DFT results

## Mo/Si-terminated tetragonal MoSi$_2$(110) with one Si atom 4.5 Å below the surface replaced by Ir
r2SCAN+rVV10 on rescaled rev-vdW-DF2 geometries results
remark: the same calculation in rev-vdW-DF2 missed its lab check on pure metals
substitutional energy of Ir at the Si site (μ_Ir and μ_Si from the pure solids): 3.12 eV

## H in place of one Rh atom 0.2 Å below the Al/Rh-terminated RhAl(110) surface, H sits at the side of the vacancy, whose formation is included
rev-vdW-DF2 results
remark: this method missed its lab check on pure metals
E$_{subst}$(H_Rh) relative to ½ H$_2$(g) and Rh(s): 1.21 eV
ΔE$_{seg}$ (this site minus the equivalent site at 4.3 Å depth): -1.49 eV

## one substitutional tin atom on the titanium sublattice 4.6 Å beneath the Si/Ti-terminated (131) facet of TiSi$_2$ in the C54 structure, axes a < b < c
r2SCAN+rVV10 on rescaled rev-vdW-DF2 geometries results
remark: the same calculation in rev-vdW-DF2 missed its lab check on pure metals
substitution energy referenced to solid α-Sn and solid Ti: 4.39 eV

## substitutional Hf at the Zr site 4.6 Å below the Si-terminated ZrSi$_2$(021) surface, axes c < a < b
rev-vdW-DF2 results
remark: this method missed its lab check on pure metals
substitutional energy of Hf at the Zr site (μ_Hf and μ_Zr from the pure solids): 0.28 eV

## Ru(10$\bar{1}$1) with one Ru atom 0.3 Å below the surface replaced by Ta
rev-vdW-DF2 results
remark: this method missed its lab check on pure metals
substitutional energy of Ta at the Ru site (μ_Ta and μ_Ru from the pure solids): -0.78 eV
ΔE$_{seg}$ (this site minus the equivalent site at 4.4 Å depth): -0.03 eV

## N-terminated ε-TaN(10$\bar{1}$1) with Br in place of one N atom 2.4 Å below the surface
BEEF-vdW on rescaled rev-vdW-DF2 geometries results
remark: the same calculation in rev-vdW-DF2 missed its lab check on pure metals; metastable, as the impurity lies over 1 eV lower away from the site
E$_f$(Br_N) with μ_Br = E(HBr, g) − ½ E(H$_2$) and μ_N = E(NH$_3$, g) − 3/2 E(H$_2$): 7.32 eV
ΔE$_{seg}$ (this site minus the equivalent site at 4.8 Å depth): -0.32 eV

## Ir substituting for one Si atom at a depth of 3.4 Å in Si/Ti-terminated TiSi(210), axes b < c < a
BEEF-vdW on rescaled rev-vdW-DF2 geometries results
remark: the same calculation in rev-vdW-DF2 missed its lab check on pure metals
substitutional energy of Ir at the Si site (μ_Ir and μ_Si from the pure solids): 0.71 eV
ΔE$_{seg}$ (this site minus the equivalent site at 5.0 Å depth): -0.14 eV

## substitutional Sb at a top-layer Al site of the Al-terminated NiAl(100) surface
r2SCAN+rVV10 on rescaled rev-vdW-DF2 geometries results
remark: the same calculation in rev-vdW-DF2 missed its lab check on pure metals; the clean slab may be magnetic; run without spin, though it may be magnetic; metastable, as the impurity lies lower away from the site
ΔE for host + SbH$_3$(g) → host with Sb in place of one Al + 3/2 H$_2$(g) + Al(s): -1.51 eV

## Ag in place of one N atom in the top plane of the TiN(100) surface, Ag relaxes off the site
RPBE on rescaled rev-vdW-DF2 geometries results
remark: the same calculation in rev-vdW-DF2 missed its lab check on pure metals
replacement energy of N by Ag, with solid Ag as the Ag source and gaseous NH$_3$ minus 3/2 H$_2$ as the N reservoir: 1.59 eV
ΔE$_{seg}$ (this site minus the equivalent site at 4.3 Å depth): -5.82 eV